GGA-PBEsol predicts that Mo3Ge4Si2 [C222] has a formation energy of -0.30 eV per atom.

MS2 gives Hf3N4 [C2/m] (remark: doubtful: it includes the strain energy of another functional's geometry) a formation energy of -1.75 eV per atom.

r2SCAN+rVV10 predicts that CaCu2SiAs [I4mm] has a formation energy of -0.54 eV per atom.

SevenNet-l3i5 (machine-learned potential) predicts that Zr6PtBi2 [P-62m] has a formation energy of -0.51 eV per atom.

WC predicts that InAl3Sb4 [I-42m] (remark: doubtful: it includes the strain energy of another functional's geometry) has a formation energy of -0.12 eV per atom.

GGA-PBEsol gives ZrRuIrSi2 [I-4m2] a formation energy of -0.91 eV per atom.

GGA-PBEsol gives ZnCd3As4O14 [C2] a formation energy of -1.30 eV per atom.

MS2 gives Ca4H5F3 [P-43m] a formation energy of -1.86 eV per atom.

LDA gives TiSn2S5Se [P3m1] a formation energy of -0.83 eV per atom.

MACE-MPA-0 (machine-learned potential) predicts that Sc3AlC [Cmmm] has a formation energy of -0.53 eV per atom.

vdW-DF-C09 gives ScAu3Al2 [P4/mmm] a formation energy of -0.56 eV per atom.

PBEsol+D3(BJ)-ATM gives Na2YScTe4 [P2/m] a formation energy of -1.25 eV per atom.